Compound & Case & Functional & Remark & Ge 3d5/2 core ionization energy (relative to the vacuum level of the surface with no adsorbate, calibrated using one experimental peak) [eV] & Germanium 3d5/2 core-electron binding energy shift (ΔCEBE) from the same level in the substrate [eV] \\
\hline
bare Ge(100) p(2×2) surface with tilted dimers & surface Ge atom (bonded to 3 Ge, and to F of the adsorbate; 0.5 Å below the adsorbate-free surface's top heavy atom; one of 2 alike) beside the adsorbed product of the step WF5* → WF4* + F* (earlier: WF6 dissociates at its bond to F), surface concentration Γ = 0.78 nm⁻² & PBEsol ΔSCF on r²SCAN+rVV10 geometries & its lab check passed, but had no case like this; a 3p hole stands in for the 3d one; the product may have lower forms; less sure, as electrons probably drifted into a level that the hole pulls down & 34.17 & 0.35 \\